Simulation summary

Q: What does DFT (r2SCAN) give for Na2YBiO4 in #10?
A: The minimum distance from Bi to its nearest neighbors is 2.390 Å and the largest Bi–ligand distance in the first coordination shell is 2.395 Å.